Compound	Symmetry	System	Theory	Remark	Result
Nb5Si3	Fmmm	Pt_Nb center (11-fold site), 1 out of 20	r2SCAN+SOC	-	density of states within about 0.4 eV of the Fermi level 0.402 states/eV per atom
PtAu5Zn2	R3m	dopant pair: middle	r2SCAN	doubtful	density of states within about 0.4 eV of the Fermi level 0.326 states/eV per atom; interaction energy of the pair (negative for attraction) 0.235 eV
Cs2PoBr6	Fm-3m	V_Br^{×} center, 36-atom supercell	PBEsol	-	net spin moment of the cell 1 μB; largest spin moment on one atom 0.331 μB
BeCd3Te4	I-42m	(100) surface, 9.4 Å film	HSEsol	-	ionization potential 5.9 eV